First-principles data

Crystal & System & Theory & Remark & Log10 of the uptake rate on W(110) over that on Si3N4 (150 °C) & Log10 of the uptake rate on W(110) over that on Si3N4 (250 °C) & Log10 of the uptake rate on W(110) over that on Si3N4 (350 °C) \\
\hline
clean W(110) vs. a-Si$_{3}$N$_{4}$, σ(NH$_{2}$) = 4.3 nm⁻², σ(NH) = 4.3 nm⁻² & initial uptake of tetrakis(ethylmethylamido)hafnium after the inhibitor acetic acid (100 Pa; a layer with a one-molecule gap in each cell wherever it stays), 10 Pa precursor partial pressure & transition-state theory on r2SCAN+rVV10 (no better than guessing on published processes) & this method missed its lab check on sticking probabilities; first steps on ideal surfaces, not a film's selectivity; one patch of a glass that a learned potential made; the slab has a lower form; this approach missed its lab check on selectivity; uptake on Si3N4 may be too low; uptake on W(110) is rough & -14.1 & -11.8 & -10.2 \\